Computed values

| crystal | symmetry | system | theory | mean radial shift ⟨Δr⟩ of the defect's first neighbours (negative if inward) [angstrom] | maximum change in position of a host atom [angstrom] |
|---|---|---|---|---|---|
| tetragonal CsAuBr3 | - | neutral missing Cs atom, 30-atom cell | DFT-PBE | 0.058 | 0.146 |
| CeOS | No. 156 | neutral missing S atom (site 3 of 3), 36-atom cell | DFT-PBEsol | 0.080 | 0.176 |
| TiO2 | Pnma | neutral O vacancy (3-fold site), 24-atom cell | DFT-PBE | 0.006 | 0.323 |
| ordered Mg0.5Zn0.5O | No. 156 | neutral missing O atom (next to 3 Mg and 1 Zn), 36-atom cell | DFT-PBE | -0.056 | 0.311 |